| Crystal | Space group | System | Theory | Remark | Result |
|---|---|---|---|---|---|
| C on O's site near the interface of amorphous SiO2 on β-Ga2O3(-201) | - | β-Ga2O3, d = 3.2 Å from interface 1 | HISS | one site in one model; a metastable level in HSE06; includes a wider rearrangement of the stack; an unsure charge correction; the same calculation in HSE06 missed its lab check | ε(+5/+4) above the β-Ga2O3 valence band maximum 0.94 eV; ε(+4/+3) above the β-Ga2O3 valence band maximum 5.27 eV |
| gallium(III) nitride | P63mc | Ga-site Be at an a-type TED, Burgers vector 1/3⟨11-20⟩, line along [0001], glide plane (1-100), core structure: 8 ring, one defect per 10.4 Å of line | HSE06 on r2SCAN geometries | the same calculation in r2SCAN missed its lab check in Si | Eb to the dislocation (Eb > 0 attractive), EF − E_VBM = 0.65 eV 2.39 eV; Eb to the dislocation (Eb > 0 attractive), EF − E_VBM = 2.84 eV 1.87 eV |
| hydroxylated α-Al2O3(0001) surface with 15.3 bridging OH groups per nm² | - | Cl atom (in Cl4Si2; bonded to Si; accepting an H bond from O; one of 3 alike) of the adsorbed product of the step O-H* + O-Si(SiCl3)Cl2* → (O)2Si(SiCl3)Cl* + HCl (earlier: Si2Cl6 binds at O-H and loses Cl as HCl; SiCl3 = trichlorosilyl), adsorbate coverage of 0.73 per nm² | r2SCAN+rVV10 | the product may have lower forms | Cl-Si bond distance 2.07 Å; r(H···A) as hydrogen-bond acceptor from O–H 2.45 Å; height z (z = 0 at the top heavy atom of the adsorbate-free surface) 2.9 Å |
| metathesis reaction GeH4 + TiCl4 → GeH3Cl + TiHCl3 in the gas phase | - | - | CCSD(T)//ωB97X-D3(BJ) | not checked against measurements | heat of reaction ΔH at 298 K 110.0 kJ mol⁻¹ |